First-principles data

trigonal SiGe (P3m1) | PBEsol | average volume per atom: 21 A^3/atom
triclinic Ag4Ga4S6TeSe (P1) | PET-MAD-S 1.6 (machine-learned potential) | E_form: -0.6 eV atom⁻¹
rhombohedral BaMgC2N4 (R-3m) | PET-OMat-S (machine-learned potential) (remark: without LO-TO splitting) | highest optical phonon frequency at Γ: 2263 1/cm
C6Cl2N2S4 (P21/c), +2.4% biaxial strain in the (001) plane | HSE06+D3 | calculated bandgap: 1.6 eV